With TM, we obtain for Cu4Zn2Si2SeS7 (Pm) (remark: doubtful: it includes the strain energy of another functional's geometry) an energy of mixing from Cu2ZnSiS4 and Cu2ZnSiSe4 in the Pmn21 structure of 4.157 meV/atom. With r²SCAN+rVV10+SOC, we obtain for Cu4Zn2Si2Se7S (Pm) (remark: doubtful: it includes the strain energy of another functional's geometry) an energy of mixing from Cu2ZnSiS4 and Cu2ZnSiSe4 in the Pmn21 structure of 0.506 meV/atom.